formula & symmetry & method & remark & result \\
\hline
Co₂SbAsS₂ & #4 & optB88-vdW+U & doubtful & harmonic average of the effective mass of holes over crystal directions 0.351 mₑ \\
AgCuPS4 & I-4 & LDA & - & computed band gap 0.00 eV \\